## BiLi2NbO6 in Amm2, under uniaxial strain of -3% in the [010] direction
PBE results
energy difference ΔE with respect to the unstrained lattice: 3.176 meV atom⁻¹
σ_uniaxial (tensile > 0): -2.195 GPa